According to HSE06, C15H13NO7S in P-1, no. 2 has a calculated minimum direct band gap of 3.15 eV and a calculated fundamental gap including spin–orbit effects of 3.10 eV.

At the HSE06 level, FrPN2 in C2/c, no. 15 shows a calculated minimum direct band gap of 4.08 eV, a calculated fundamental gap including spin–orbit effects of 4.08 eV and a calculated lowest direct energy gap with spin–orbit effects of 4.08 eV.